{"compound": "rhombohedral CsRb2Np3O12", "space_group": "R-3m", "method": "r2SCAN", "Rb NQCC (absolute value) [MHz]": 6.65, "highest zero-field quadrupole resonance frequency of the Rb nuclei [MHz]": 3.32, "electric field gradient Vzz at Np [×10²¹ V/m²]": 115, "(Vxx − Vyy)/Vzz at the Np site": 0.17}
{"compound": "tetragonal CaZrPt", "space_group": "P4/nmm", "method": "r2SCAN", "absorption cross section per particle volume (C_abs/V) for a small sphere immersed in water, 400 to 700 nm [μm²/μm³]": 22, "absorption cross section per particle volume (C_abs/V) for a small sphere immersed in water, 700 to 1350 nm [μm²/μm³]": 8.5}
{"compound": "VPt6In", "space_group": "P4/mmm", "method": "r2SCAN", "compression modulus [GPa]": 234}
{"compound": "LaZn2Ga", "space_group": "Amm2", "method": "r2SCAN", "ε2^inter(0.5 eV)": 44, "ε2^inter(0.75 eV)": 56, "ε2^inter(1 eV)": 50, "ε2^inter(1.25 eV)": 37, "ε2^inter(1.5 eV)": 35, "ε2^inter(2 eV)": 33}
{"compound": "tetragonal Rb2NaPdF6", "space_group": "I4/mmm", "method": "r2SCAN", "electric field gradient Vzz at Rb [×10²¹ V/m²]": 1.41, "(Vxx − Vyy)/Vzz at the Rb site": 0.00, "Rb NQCC (absolute value) [MHz]": 4.55, "highest zero-field quadrupole resonance frequency of the Rb nuclei [MHz]": 2.28, "electric field gradient Vzz at Na [×10²¹ V/m²]": -0.73, "(Vxx − Vyy)/Vzz at the Na site": 0.00}
{"compound": "TiO2-II", "space_group": "Pbcn", "method": "r2SCAN + SOC", "magnitude of the valence-band spin splitting [meV]": 0.00, "k-linear spin-splitting coefficient of the valence band [eV Å]": 0.00, "spin-orbit-induced spin splitting in the conduction band [meV]": 0.00, "k-linear conduction-band spin-splitting coefficient [eV Å]": 0.00}
{"compound": "tetragonal HfAg2Zn3", "space_group": "P4/mmm", "method": "r2SCAN", "calculated band-gap energy (incl. SOC) [eV]": 0.00}
{"compound": "tetragonal Zr4Ni3Al16", "space_group": "P4/mmm", "method": "r2SCAN", "unscreened free-carrier plasma energy ħω_p [eV]": 3.72, "lowest unscreened intraband plasma energy over electric-field directions [eV]": 3.32, "energy of the lowest plasmon mode [eV]": 16.39, "opaque-surface solar absorptance α_sol [%]": 42, "visible transmittance T_vis at a film thickness of 10 nm [%]": 23, "spectral width of the indefinite-permittivity range [eV]": 0.00}
{"compound": "C14H16CuF6N8O6S2", "space_group": "P-1", "method": "r2SCAN+rVV10 shifted to the HSE06 gap", "direct-transition absorption onset at α = 1 × 10⁴ cm⁻¹ [eV]": 4.19, "calculated blueshift of the absorption onset from the bandgap [eV]": 0.14, "direct-transition absorption onset at α = 10 × 10⁴ cm⁻¹ [eV]": 6.80, "direct-transition absorption coefficient α(589 nm) [per μm]": 0.00, "photovoltaic efficiency limit of a 0.5 μm film from direct optical transitions [%]": 0.0}
{"compound": "monoclinic InSbTe3", "space_group": "P21/m", "method": "r2SCAN+rVV10", "compression modulus [GPa]": 30}
{"compound": "monoclinic Ti2GaAl6", "space_group": "C2/m", "method": "r2SCAN", "E_form [eV per atom]": -0.30}
{"compound": "orthorhombic TiIr2Al8", "space_group": "Immm", "method": "r2SCAN", "elastic tensor component C11 [GPa]": 255, "elastic tensor component C12 [GPa]": 98.8, "elastic tensor component C13 [GPa]": 112, "elastic tensor component C22 [GPa]": 219, "elastic tensor component C23 [GPa]": 76.6, "elastic tensor component C33 [GPa]": 239}